First-principles data

[Fe(C6H9N3O2)(OH)(H2O)3]²⁺ in aqueous solution, octahedral, sextet, ligand bound by 1 carboxyl O and 1 ring N, protonated at amine N and ring N; ligand, in any protonation state: L-histidinate / B3LYP-D4/C-PCM with no outer waters / Fe–O(carboxyl) bond length: 2.041 Å / Fe–N(ring) bond length: 2.104 Å / Fe–O(hydroxo) bond length: 1.844 Å / shortest Fe–OH2 bond length: 2.122 Å / length of the longest iron–water bond: 2.151 Å